DFT results

(100)-oriented Si₀.₅Ge₀.₅ in the 2×1 dimer reconstruction with one chemisorbed Cl at every dimer atom, surface Si atom (bonded to Cl and 2 Ge, and to O of the adsorbate; 1.7 Å below the adsorbate-free surface's top heavy atom) beside reacted N2O (split into N2 (with no bond to the surface) and O (on Si)), adsorbed at an areal density of 0.82/nm² by r2SCAN ΔSCF on r2SCAN+rVV10 geometries (remark: one random arrangement of the alloy; other products may be lower) → BE(Si 2p3/2) relative to E_vac of the surface prior to adsorption (single-line experimental calibration) 106.89 eV, E_B(Si 2p3/2) − E_B(substrate Si 2p3/2) 1.58 eV, initial-state term of ΔE_B(Si 2p3/2) relative to the substrate line 0.99 eV, final-state relaxation term in BE(Si 2p3/2) − BE(substrate Si 2p3/2) 0.59 eV
β-Si₃N₄ (0001) surface without adsorbates, surface Si atom (bonded to 3 N, and to Cl of the adsorbate; 0.4 Å below the adsorbate-free surface's top heavy atom) beside intact adsorbed SiHCl3, adsorbed at an areal density of 0.67/nm² by PBEsol ΔSCF on r2SCAN+rVV10 geometries (remark: its lab check passed, but had no case like this; the surface is metastable, as it has a lower form; at best metastable, as a reacted form is lower) → BE(Si 2p3/2) relative to E_vac of the surface prior to adsorption (single-line experimental calibration) 108.16 eV, E_B(Si 2p3/2) − E_B(substrate Si 2p3/2) 1.44 eV
bare m-HfO₂(1̄11) surface, Si atom (bonded to 2 H and 2 N, and to O of the surface) of intact adsorbed SiH2(NHtBu)2, adsorbed at an areal density of 0.76/nm² by PBEsol ΔSCF on r2SCAN+rVV10 geometries (remark: its lab check passed, but had no case like this; at best metastable, as a reacted form is lower) → BE(Si 2p3/2) relative to E_vac of the surface prior to adsorption (single-line experimental calibration) 106.68 eV
Si(100)-(2×1), with one NH2 and one H on each dimer, and every NH2 on the same side of the row, surface Si atom (bonded to H and 2 Si, and to F of the adsorbate; 1.6 Å below the adsorbate-free surface's top heavy atom) beside reacted SF6 (split into F4S (with no bond to the surface) and 2 × F (on Si)), coverage 0.85 per nm² by PBEsol ΔSCF on r2SCAN+rVV10 geometries (remark: its lab check passed, but had no case like this; other products may be lower) → BE(Si 2p3/2) relative to E_vac of the surface prior to adsorption (single-line experimental calibration) 104.64 eV, E_B(Si 2p3/2) − E_B(substrate Si 2p3/2) 1.25 eV
α-cristobalite SiO2(101) with 4.9 single silanols per nm², Si atom (in C6H18ClGaSbSi2; bonded to 3 C and Sb; one of 2 alike) of the adsorbed product of the step O-GaCl2* + Sb(SiMe3)3 → O-GaCl(Sb(SiMe3)2)* + SiMe3Cl (earlier: GaCl3 monomer binds at O-H and loses Cl as HCl), coverage 0.61 per nm² by PBEsol ΔSCF on r2SCAN+rVV10 geometries (remark: its lab check passed, but had no case like this; the product may have lower forms; less sure, as electrons probably drifted into a level that the hole pulls down) → BE(Si 2p3/2) relative to E_vac of the surface prior to adsorption (single-line experimental calibration) 105.56 eV, E_B(Si 2p3/2) − E_B(substrate Si 2p3/2) -2.84 eV
O-precovered Ru(0001) (0.25 ML, hcp sites, 2×2), Si atom (in C8H20N2Si; bonded to 2 N, and to O and Ru of the surface) of reacted SiH2(NHtBu)2 (split into C8H20N2Si (on O and Ru) and 2 × H (on Ru)), adsorbed at an areal density of 0.57/nm² by RPBE ΔSCF on r2SCAN+rVV10 geometries (remark: its lab check passed, but had no case like this; other products may be lower) → binding energy of the Si 2p3/2 photoemission line (zero at the Fermi level, calibrated using one measured line) 100.53 eV
clean NiSi(010) (Pnma setting, b the shortest axis), surface Si atom (bonded to 4 Ni and Si, and to Al of the adsorbate; 0.1 Å above the adsorbate-free surface's top heavy atom) beside intact adsorbed AlHMe2, adsorbed at an areal density of 0.89/nm² by RPBE ΔSCF on r2SCAN+rVV10 geometries (remark: its lab check passed, but had no case like this; the thin slab distorts; the surface is metastable, as it has a lower form; partly dissociated, with a bond stretched by over 18%; at best metastable, as a reacted form is lower) → binding energy of the Si 2p3/2 photoemission line (zero at the Fermi level, calibrated using one measured line) 98.86 eV, E_B(Si 2p3/2) − E_B(substrate Si 2p3/2) -0.82 eV
bare Cu2O(111), Si atom (in Cl3Si; bonded to 3 Cl, and to O of the surface) of reacted SiCl4 (split into Cl3Si (on Cu and O) and Cl (on Cu)), coverage 0.81 per nm² by HSE06 ΔSCF on r2SCAN+rVV10 geometries (remark: its lab check passed, but had no case like this; another termination may be more stable; the surface is metastable, as it has a lower form; includes a rearrangement of the slab; other products may be lower; less sure, as electrons probably drifted into a level that the hole pulls down) → BE(Si 2p3/2) relative to E_vac of the surface prior to adsorption (single-line experimental calibration) 108.86 eV